First-principles data

tetragonal CoPt (001) (P4/nmm) (14.4 Å thick film) was studied in DFT-LDA, where its average DOS within approximately ±0.2 eV of the Fermi level equals 1.185 states/eV per atom, its spin polarization ratio near the Fermi energy equals -43.30 % and its largest single-site spin moment (m_max) equals 1.766 μ_B.